Computed values

interstitial H atom near the interface of Al2O3 with GaN(0001), site in GaN, distance to interface 1 = 2.5 Å, GaN(0001) of Ga polarity next to Al2O3, q = +1: bound to 1 N, q = -1: bound to 2 Ga; HSE06 (remark: one site in one model; its depth differs with its charge; this method missed its lab check); (+1/-1) charge transition level above the VBM of GaN: 3.05 eV; distance below the GaN CBM of the Fermi level at which charge states +1 and -1 have equal formation energy: 0.16 eV; Fermi level above the amorphous Al2O3 VBM at which charge states +1 and -1 have equal formation energy: 3.45 eV; separation between the amorphous Al2O3 conduction-band edge and the +1/-1 trap level, E_C − E_t: 1.99 eV